formula & space group & case & method & energy of adsorption Ead of hydrogen at the BEEF-vdW level [eV] & BEEF-vdW adsorption energy of OH [eV] & difference in adsorption energies (H minus OH) at the BEEF-vdW level [eV] \\
\hline
Zr28Ti8In8Pb5SnC20Bi6Te & Cm & (001) surface & BEEF-vdW, on RPBE's structures & 0.30 & -0.29 & 0.59 \\